Computed values

r²SCAN+rVV10 run on PbTi3O7(001) covered by Sb2Te(0001) (remark: this method failed a lab check: work of separation) finished: work of separation W_sep = 0.355 J m⁻²
r²SCAN+rVV10 run on InGaP2(112) [zincblende (110)] covered by InSb(110) finished: work of separation W_sep = 0.702 J m⁻², shortest film–substrate distance = 2.56 Å, interface dipole potential = -0.286 eV
r²SCAN+rVV10 run on InP(111)B covered by PbSe(111), lattice match 3 finished: work of separation W_sep = 1.00 J m⁻², shortest film–substrate distance = 2.79 Å, interface dipole potential = -0.715 eV
r²SCAN+rVV10 run on P4/nmm Ba2OTe(001) on P21/m ZrSe3(001) finished: work of separation W_sep = 0.332 J m⁻², shortest film–substrate distance = 3.54 Å, interface dipole potential = -0.525 eV
r²SCAN+rVV10 run on Ca2Pt3O8(0001) covered by Sc3InN(111) (remark: this method failed a lab check: work of separation) finished: work of separation W_sep = 7.91 J m⁻²
r²SCAN+rVV10 run on LaCd(100) covered by ErMg(100), lattice match 2 finished: work of separation W_sep = 2.21 J m⁻², shortest film–substrate distance = 2.88 Å, contact potential difference Φ(film) − Φ(substrate) = -0.839 eV
r²SCAN+rVV10 run on Si(100) covered by K2SO4(001), lattice match 2 finished: work of separation W_sep = 0.566 J m⁻², shortest film–substrate distance = 1.82 Å, interface dipole potential = -3.00 eV
r²SCAN+rVV10 run on ZnPdF6(01-12) covered by Al(111) (remark: this method failed a lab check: work of separation) finished: work of separation W_sep = 4.83 J m⁻²